Computed values

Within DFT (LDA), Sr<sub>4</sub>HfPbO<sub>8</sub> [P2/m] (remark: doubtful: it includes the strain energy of another functional's geometry) is found to have a heat of formation of -2.94 eV per atom.
ScBiS<sub>3</sub> [R3c] (+1.6% uniaxial strain along [1-100]) was studied in DFT (r2SCAN), where its lowest zone-centre optic mode frequency (negative when imaginary) equals 46.72 cm⁻¹.
Within SCAN, SrMgO<sub>2</sub> [P4/nmm] is found to have a computed band gap of 3.75 eV.
CoPd<sub>3</sub> [P4/mmm] was studied in MEAM (force field), where its lowest zone-centre optic mode frequency (negative when imaginary) equals 105.6 cm⁻¹.
Within AM05, Sc2O2Se [P-3m1] is found to have a C<sub>13</sub> of 86.93 GPa, a C<sub>33</sub> of 233.8 GPa, a C<sub>44</sub> of 87.81 GPa, a ν<sub>VRH</sub> of 0.268, a longitudinal sound speed in the polycrystalline material of 7.003 km/s and a transverse sound velocity v<sub>t</sub> of the polycrystalline aggregate of 3.940 km/s.
Within SevenNet-l3i5 (machine-learned potential), TaW2Ru [C2/m] is found to have a G<sub>Hill</sub> of 71.32 GPa, a VRH Young's modulus of 196.9 GPa, a ν<sub>VRH</sub> of 0.381, a longitudinal sound speed in the polycrystalline material of 4.699 km/s, a transverse sound velocity v<sub>t</sub> of the polycrystalline aggregate of 2.063 km/s and a Debye temperature from elastic constants of 274.7 K.
AgGe [Cmcm] was studied in r2SCAN+D3(BJ)-ATM, where its average DOS within approximately ±0.2 eV of the Fermi level equals 0.334 states/eV per atom.
Within AM05, ScHfZn<sub>4</sub> [P4/mmm] is found to have a volume of 16.3 Å^3/atom.
Within SevenNet-l3i5 (machine-learned potential), KNaTl2I4 [P2/m] (+1.5% uniaxial strain along [100]) is found to have an energy difference ΔE with respect to the unstrained lattice of 0.238 meV/atom and a uniaxial tensile stress (negative in compression) of 0.120 GPa.
Co<sub>2</sub>CuAl [I4/mmm] was studied in HISS (remark: doubtful: the cell isn't fully relaxed; without LO-TO splitting), where its maximum zone-center phonon frequency (no LO-TO splitting) equals 358 cm⁻¹.
4H-SiC was studied in HSE12s, where its computed minimum direct band gap equals 4.446 eV. Measurements on SiC (cubic, F-43m) find a smallest direct gap of 6.0 eV (300 K).
MgZn2O3 [I-4m2] (+2% biaxial strain in the (001) plane) was studied in rigid-ion Morse (force field), where its energy difference ΔE with respect to the unstrained lattice equals 1.846 meV/atom and its mean in-plane stress σ<sub>∥</sub> (positive = tensile) equals 1.173 GPa.
Within DFT (LDA), CdPb<sub>3</sub>S<sub>4</sub> [Pm-3m] is found to have a bulk elastic modulus of 68 GPa.
MgZn3Se2Te2 [P3m1] (-1.2% biaxial strain in the (0001) plane) was studied in hybrid DFT (HSE06), where its volume equals 26.6 Å^3/atom.
Within hybrid DFT (HSE06), CdAg6Al [P4/mmm] (remark: doubtful: it includes the strain energy of another functional's geometry) is found to have a heat of formation of -0.05 eV per atom.
Ba<sub>2</sub>CuZnGe<sub>2</sub> [P-6m2] (on the lattice of Ba2CuZnSn2) was studied in DFT (r2SCAN), where its phonon-induced electrical resistivity parallel to the basal plane at 300 K equals 60.23 μΩ cm, its electron-phonon coupling constant λ equals 0.493 and its electron MFP at 300 K equals 4.437 nm.
Within DFT (PBEsol), Zr5Ru3 [P4/mmm] is found to have an average DOS within approximately ±0.2 eV of the Fermi level of 0.701 states/eV per atom, a G<sub>Hill</sub> of 70.99 GPa, a VRH Young's modulus of 185.7 GPa, a C<sub>11</sub> of 296.5 GPa, a C<sub>12</sub> of 102.8 GPa and a C<sub>13</sub> of 105.0 GPa.
Within PET-OMAD-S+D3(BJ) (machine-learned potential), ZnCdSe<sub>2</sub> [P3m1] (3 + 3 superlattice) is found to have a volume of 24.4 Å^3/atom.
Within r2SCAN+D3(BJ), Zn<sub>2</sub>InN [P6<sub>3</sub>/mmc] (on the lattice of Mg2InN) is found to have an average DOS within approximately ±0.2 eV of the Fermi level of 0.320 states/eV per atom.
Cu2SnGeAs4 [I-4] was studied in DFT (r2SCAN), where its average DOS within approximately ±0.4 eV of the Fermi level equals 0.431 states/eV per atom, its highest phonon frequency at q = 0 for the cell used in the calculation equals 249.3 cm⁻¹ and its enthalpy of mixing ΔH<sub>mix</sub> from the I-42d end members CuGeAs<sub>2</sub> and CuSnAs<sub>2</sub> equals 3.129 meV/atom.
Within hybrid DFT (HSE06), zircon-type LuPO<sub>4</sub> [I4<sub>1</sub>/amd] (at 4 GPa) is found to have a computed band gap of 8.23 eV. Experiment gives LuPO4 (I41/amd) at ambient pressure a band gap of 8.27 eV (approximate value).
Within DFT (PBEsol), ScAuGe [F-43m] (+0.8% uniaxial strain along [111]) is found to have a computed band gap of 0.27 eV.
In<sub>2</sub>Al<sub>3</sub>N<sub>3</sub>P<sub>2</sub> [R3m] was studied in DFT (LDA), where its heat of formation equals -0.55 eV per atom.
Within DFT (r2SCAN), Tl2BaPtO4 [I-4m2] is found to have a computed band gap of 0.00 eV.